{"compound": "tetragonal SnCdAg₂Te₄", "space_group": "#121", "system": "I_Te defect, 1 in 16", "method": "HSE06 hybrid DFT", "calculated widest DOS gap near the Fermi level EF [eV]": 0.394, "calculated HOMO-LUMO energy gap ΔEHL [eV]": 0.000}
{"compound": "Mn6ZnGeN2", "space_group": "P4/mmm", "system": "neutral N vacancy, 40-atom cell, from the pure elements", "method": "r2SCAN meta-GGA", "ΔEf [eV]": 1.59}
{"compound": "tetragonal Fe₂Ge (110)", "space_group": "#139", "system": "10.8 Å film", "method": "r2SCAN meta-GGA", "⟨dNN⟩ [Å]": 2.491, "height difference between the highest and lowest nuclei in the film [Å]": 9.255, "shortest nearest-neighbor distance [Å]": 2.446}
{"compound": "monoclinic SnPt₆Ba₂Ge", "space_group": "#12", "system": "Vac_Pt[0] defect (site 1 of 2), 30-atom cell", "method": "r2SCAN meta-GGA", "average nearest-neighbor outward relaxation at the defect site [Å]": -0.006, "largest displacement of a host atom [Å]": 0.169}
{"compound": "triclinic Co₂CuAs₂O₈", "space_group": "#2", "method": "HSEsol", "calculated HOMO-LUMO energy gap ΔEHL [eV]": 2.605, "highest spin moment of any atom [Bohr magnetons]": 2.663}
{"compound": "SrPdSi", "space_group": "P213", "system": "(001) surface, 13.0 Å film", "method": "r2SCAN meta-GGA", "surface energy per unit area [J/m2]": 1.15}
{"compound": "tetragonal CuAuYSi₂ (100)", "space_group": "#119", "system": "10.1 Å film", "method": "DFT (PBEsol)", "vacuum work function [eV]": 4.26}
{"compound": "tetragonal Al₄NiIr₂Ru", "space_group": "#99", "system": "Vac_Ir[0] defect (8-fold site), 32-atom cell, from the pure elements", "method": "HSE06 hybrid DFT", "remark": "doubtful: it includes the strain energy of another functional's geometry", "ΔEf [eV]": 2.62}
{"compound": "cubic Pt₂ScY", "space_group": "#225", "method": "DFT (PBEsol)", "B0 [GPa]": 134}
{"compound": "tetragonal Al₄InSb₅ (100)", "space_group": "#82", "system": "4.9 Å film", "method": "HSE06 hybrid DFT", "remark": "doubtful: it includes the strain energy of another functional's geometry", "surface energy per unit area [J/m2]": 0.93}
{"compound": "Nb3S4", "space_group": "P63/m", "system": "Sb substituting for Nb, 1 in 12", "method": "DFT-LDA", "electronic DOS in a window of about ±0.4 eV centered on the Fermi energy [states/eV per atom]": 0.341}
{"compound": "monoclinic PtSSe", "space_group": "#6", "system": "sheet, 1 layer", "method": "HSE06+D3", "calculated energy gap [eV]": 2.14}
{"compound": "HfMoSb4", "space_group": "Cm", "system": "neutral Sb interstitial, 48-atom cell, from the pure elements", "method": "HSE06 hybrid DFT", "ΔEf [eV]": 4.48}
{"compound": "Ta3Mo5", "space_group": "P4/mmm", "system": "neutral Ta vacancy (site 2 of 2), 32-atom cell", "method": "r2SCAN meta-GGA", "average nearest-neighbor outward relaxation at the defect site [Å]": -0.052, "largest displacement of a host atom [Å]": 0.052}
{"compound": "B1 ScSe", "method": "MN12-L", "electronic DOS in a window of about ±0.4 eV centered on the Fermi energy [states/eV per atom]": 0.600}
{"compound": "orthorhombic LiH₂OCl", "space_group": "#51", "system": "Br_Cl defect, 1 in 8", "method": "HSE06 hybrid DFT", "calculated widest DOS gap near the Fermi level EF [eV]": 6.384, "calculated HOMO-LUMO energy gap ΔEHL [eV]": 6.384}